Calculated properties

Compound  Case  Method  Remark  Minimum bond distance r$_{min}$(Co–Si) [Å]  Longest Co–Si bond length [Å]  Co–Mg bond length to the adsorbate [Å]
bare CoSi2(111), ending in a Si-Co-Si trilayer  surface Co atom (bonded to 7 Si, and to Mg of the adsorbate; 0.6 Å below the adsorbate-free surface's top heavy atom) beside intact adsorbed MgCp2, coverage 0.91 per nm²  r2SCAN+rVV10  partly dissociated, with a bond stretched by over 18%  2.24  2.36  2.52